Task: estimate the r2SCAN meta-GGA result for In_As near the HfO2/In-terminated InAs(001) interface (depth 8.2 Å into InAs from interface 1 (top cation-terminated InAs(001)/HfO2 interface), bonded to 4 In) (remark: one site in one model; one charge is only metastable; includes a wider rearrangement of the stack; not converged with the cell's size; the same calculation in HSE06 missed its lab check).
Answer: thermodynamic charge transition level ε(+3/+2) referenced to the InAs valence band maximum -0.44 eV

Q: What does TASK give for a near-interface V_As plus F for Al2O3 on In-terminated InAs(001) (2.0 Å from interface 1 into the InAs, whose upper (001) face is cation-terminated and abuts Al2O3) (remark: one site in one model; a metastable level in HSE06; includes a wider rearrangement of the stack; its depth differs with its charge; the same calculation in HSE06 missed its lab check)?
A: The thermodynamic charge transition level ε(+1/0) referenced to the InAs valence band maximum is 0.15 eV.